[HSE06-D3(BJ)//r²SCAN+rVV10] otherwise clean silicon(001) with the 2×1 reconstruction, reaction SnCl3* → SnCl2* + Cl* (decomposition of an adsorbed fragment; the group's Cl moves to a surface Si atom that is three or more bonds from its site, and its Sn atom bonds to a surface Si atom that is three or more bonds from its site) at neighbouring atoms of two dimers in one row (Si-SnCl3 and Si-Cl), periodic cell with a 2.36 nm² cross section (remark: not checked against measurements; a state with two lone dangling bonds may have a lower, spin-polarized form; the surface rearranged as it relaxed): total-energy change on reaction = 0.00 eV
[r²SCAN+rVV10//rev-vdW-DF2] dissociation of adsorbed H2O into adsorbed OH and H on CO-precovered Ir(111) (7.8 CO per nm²), simulation cell of 1.03 nm² in the surface plane (remark: not checked against measurements): reaction energy with each species adsorbed separately = 0.36 eV
[r²SCAN+rVV10//rev-vdW-DF2] reaction HI* → H* + I* on Ru(0001) precovered with 2.5 acac per nm², 1.59 nm² cell, acac: acetylacetonate (remark: not checked against measurements; an adsorbed state may be short-lived; only a state on top of the layer, and a chemisorbed one may have been missed): reaction energy with each species adsorbed separately = -2.60 eV
[rev-vdW-DF2//r²SCAN+rVV10] RuAl(110), terrace coverage 1.0 Br/nm², etch step *RuBr + *Br → RuBr2(g) (the Ru is an adatom, and takes Br from the terrace), lateral cell area of 1.00 nm² (remark: not checked against measurements; its electronic state is in doubt; r2SCAN+rVV10's magnetism here may be an artefact): reaction energy with the products still adsorbed = 0.22 eV
[rev-vdW-DF2] surface step Hf(N(CH3)2)4(NH3)* → Hf(N(CH3)2)4* + NH3*, HfN(100), Hf/N termination (remark: this method puts whole depositions too far uphill): reaction energy with each species adsorbed separately = -0.79 eV
[rev-vdW-DF2] the reaction MoF5* + SiI3* → MoF4* + SiFI3* on Mo/Si-terminated tetragonal MoSi2(110) (remark: this method puts whole depositions too far uphill): reaction energy with each species adsorbed separately = -0.89 eV
[optB88-vdW//rev-vdW-DF2] dissociation of H from adsorbed SiH2OC(CF3)(CHC(CF3)(O)), leaving SiHOC(CF3)(CHC(CF3)(O))* with H* also adsorbed, at Rh(100) (remark: not checked against measurements): reaction energy with each species adsorbed separately = -0.82 eV
[r²SCAN+rVV10] amorphous Si2N2O with 1.7 NH2, 3.4 OH and 3.4 NH per nm², etch step (*N)(*O)2Si(OH) + H2O(g) → (*N)(*O)Si(OH)2 + *OH (H2O breaking the Si-O back bond), at the Si that starts bonded to O at 1.62, O at 1.63, O at 1.63 and N at 1.71 Å, whose 1.63 Å bond breaks, 1.18 nm² cell (remark: not checked against measurements; its edge-sharing tetrahedra may be unusually reactive; one patch of a glass that a learned potential made; one site of one small amorphous model; the surface is metastable, as it has a lower form): reaction energy from separated reactants to product = 0.30 eV
[rev-vdW-DF2 on r²SCAN+rVV10 geometries] amorphous MgSiO3, reaction Si-O + HBr → Si-Br + H-O of one molecule with one Si-O bond, lowest found in a search over such bonds (remark: the same calculation in r2SCAN+rVV10 missed its lab check on reaction energies; a learned potential made the glass; the search is unsure in glasses with a metal; the attacked bond doesn't fully break): reaction energy relative to the gas-phase molecule and the pristine glass (negative = exothermic) = 0.65 eV
[rev-vdW-DF2//r²SCAN+rVV10] clean Ta(110), reaction TiCl3* → TiCl2* + Cl* (further dissociation; following TiCl4 → TiCl3* + Cl*; the grafted Ti is bonded to four Ta of the surface), 1.23 nm² slab cell (remark: not checked against measurements): energy of reaction to the product, lowest-energy site found = -0.24 eV
[rev-vdW-DF2] reaction Al(Me-amd)Cl* → AlCl* + Me-amd* on Al/Cu-terminated η2-CuAl(001) (axes b < c < a), Me-amd: N,N'-dimethylacetamidinate (remark: this method puts whole depositions too far uphill): reaction energy with each species adsorbed separately = 0.48 eV
[r²SCAN on r²SCAN+rVV10 geometries] TiSi2O6 glass, reaction Ti-O + NH3 → Ti-NH2 + H-O of one molecule with one Ti-O bond, breaking one 1.82 Å bond, chosen for its low saddle-point energy, between an attacked Ti with 4 O ligands and a leaving O linking 2 Ti at an angle of 131° (remark: the same calculation in r2SCAN+rVV10 missed its lab check on reaction energies; a learned potential made the glass; other bonds change too; the search is unsure in glasses with a metal): reaction energy relative to the gas-phase molecule and the pristine glass (negative = exothermic) = 0.02 eV